DFT results

compound & symmetry & system & functional & result \\
\hline
alpha-PdBi2 & C2/m & - & r²SCAN+rVV10 & shear elastic modulus 22 GPa; Young's modulus E 59 GPa \\
Ti2NbMo2 & R-3m & (20-25) surface & DFT-r2SCAN & surface energy per unit area 2.6 J/m^2 \\
CaCu$_{2}$Ga$_{3}$ intermetallic & P6/mmm & - & DFT-r2SCAN & cell volume per atom 17 A^3/atom \\
ordered Mg$_{0.75}$Hg$_{0.25}$S & P$\bar{4}$3m & - & r²SCAN+rVV10 & separation between the STH level and the top of the valence band 1.07 eV; energy gain upon hole self-trapping 0.17 eV \\